When SiCl4 on GaN(0001) terminated by a 3:1 mix of NH2 and NH3 on the top Ga atoms (coverage 0.95 per nm², reacted: split into SiNH2Cl3 (with NH2 from the surface, unbound) and Cl (on Ga), 1 Si-Cl bond opened) is calculated with r²SCAN+rVV10 (remark: not checked against measurements; the slab has an unscreened polarization field; other products may be lower), the reaction energy for chemisorption from the gas, with reaction at the surface (negative = exothermic) is -1.59 eV.
When SiCl2 on Si(100)-(2×1) with each dimer atom capped by a single H (coverage 0.85 per nm², reacted: its Si on 2 Si, inserted into a surface bond, and in the surface 1 Si-Si bond opened) is calculated with HSE06-D3//r²SCAN+rVV10 (remark: not checked against measurements; other products may be lower), the reaction energy for chemisorption from the gas, with reaction at the surface (negative = exothermic) is -1.16 eV.